Calculated properties

Crystal	Symmetry	Case	Functional	Remark	Result	measured
monoclinic KNaLiBiO$_4$(010) slab	P2/c	against: water	r²SCAN+rVV10	-	VBM depth below vacuum (semi-local functional) 4.84 eV; electron affinity (semilocal DFT) 3.02 eV	-
hexagonal Ba$_3$Th$_3$MoSb$_2$	P$\bar{6}$2m	-	PBEsol	-	volume per atom 33.3 Å3/atom	-
tetragonal HfSiAs(001) slab	P4/nmm	-	r2SCAN	on (001), next to As	r2SCAN E$_{act}$ for surface dissociation of H$_2$ (gas-phase initial state) 0.99 eV; r2SCAN saddle-point energy for H$_2$ dissociation 0.99 eV; r2SCAN dissociative adsorption energy of H$_2$ (adjacent fragments) -0.46 eV	-
monoclinic Ba$_2$Gd$_3$Bi$_3$TeO$_{13}$	C2/m	-	r2SCAN	with most of the surface rearranged	average surface energy of the equilibrium crystal shape 0.24 J/m²; Wulff area fraction of the main facet family 51 %; flatness of the Wulff construction 1.67; elongation of the crystal's equilibrium form 2.35; Wulff shape sphericity Ψ 0.73; formation energy of a 5 nm nanoparticle -2.343 eV atom⁻¹	-
cubic MnV$_2$O$_4$	-	-	r2SCAN	-	shear modulus 47 GPa; Young modulus 129 GPa	-
rhombohedral CsPd$_2$S$_3$	R$\bar{3}$m	interstitial hydrogen (H$_\text{i}$)	the study of a defect (r²SCAN+rVV10, against HSE06's band edges)	-	energy of formation of the defect with the Fermi energy at the gap centre, in the growth limit that favours it 1.02 eV	-
SrFe2As2	I4/mmm	-	r2SCAN	-	crystal density 5.80 g/cc; energy relative to competing phases -72 meV atom⁻¹; atomization energy per atom 4.02 eV atom⁻¹; DOS(E$_F$) 0.08 per eV per atom	density = 6.098 g/cm³ (ThCr2Si2 type, single crystal, 250 K, single-crystal x-ray diffraction)
trigonal Mn$_2$HfO$_6$	P$\bar{3}$1m	ion: O, by: vacancy, directions: 1	a search for hops corrected in HSE06 (with a learned potential, which alone relaxed some or all structures)	-	V_O hopping barrier E$_{mig}$ for the easiest percolating pathway at the HSE06 level 1.67 eV	-